crystal; system; functional; remark; result
H-covered 4H-SiC(000-1); "reaction NH3(g) + H* → NH2* + H2(g) (exchange with a surface group; the two bonds swap partners) at a surface C atom, lateral cell area of 0.98 nm²"; HSE06-D3(BJ)//r2SCAN+rVV10; not checked against measurements; "activation barrier relative to the adsorbed state 4.74 eV; E_TS relative to separated reactants 4.59 eV; activation energy of the reverse reaction starting from the adsorbed products 3.38 eV; overall activation energy, largest rise from any state to a later one, with desorption included 4.74 eV"
a-Al2O3 with a surface OH coverage of 7.2 per nm²; "reaction C8H17S* → C8H16 + SH* at a full inhibitor layer of 1-octanethiol (bound by OctSH + OH* → C8H17S* + H2O; 4.5 per nm²), slab cell with a surface area of 1.11 nm²"; r2SCAN+rVV10; "this method missed its lab check on layers' densities and losses; one patch of a glass that a learned potential made; the slab has a lower form"; "activation energy barrier 2.23 eV; reaction energy with products adsorbed 0.98 eV; ΔE_r (gaseous product desorbed) 1.56 eV; E_des of the gaseous product 0.58 eV"
Si(111), with one H on each top Si atom; etch step Cl(g) → Cl (on the site's own Si), with none of the surface's bonds parted (the first reaction of Cl• near the Si-Si back bond of (*Si)3SiCl), 1.15 nm² cell; RPBE//r2SCAN+rVV10; "r2SCAN+rVV10 missed its lab check on barriers; a barrierless path may exist; a structure isn't fully relaxed; another bond may react more easily; its electronic state is in doubt; semilocal DFT tends to lower or remove radicals' barriers; the etchant has already bound at the start; the saddle may be that of another motion"; energy barrier from the start of the reaction path 0.27 eV
methyl-functionalized amorphous SiO2 (model of SiOCH) with 2.8 Si-CH3/nm² and 1.4 OH/nm²; reaction OH* + APTES → C9H22NO3Si* + H2O (APTES = (3-aminopropyl)triethoxysilane), slab cell with a surface area of 1.45 nm²; r2SCAN+rVV10; "this method missed its lab check on barriers; one patch of a glass that a learned potential made; the slab may have a lower form"; "activation energy from the adsorbed state 1.69 eV; E_TS relative to the separated reactants 0.26 eV"